First-principles data

ZrHfN2 (C2/m, #12), (010) slab, 4.8 Å film | DFT (PBE) | workfunction: 3.45 eV
ZrN (P63/mmc), (10-10) surface, 11.0 Å film | DFT (r2SCAN) | workfunction: 4.00 eV [lab value: ZrN (Fm-3m): work function = 3.9 eV]